tetragonal TiTaNbRu3 [P4mm], neutral antisite niobium on the tantalum sublattice, 24-atom supercell, elemental reference states / HSE06 hybrid DFT (remark: doubtful: it includes the strain energy of another functional's geometry) / formation energy 0.4 eV
monoclinic Sn5GeSe6 [C2/m], neutral antisite tin on the selenium sublattice (site 1 of 2), supercell size: 36 atoms / DFT (PBEsol) (remark: doubtful: the moment doesn't fit the electron count, so bands are partly filled on this k-mesh) / computed HOMO-LUMO gap 0.000 eV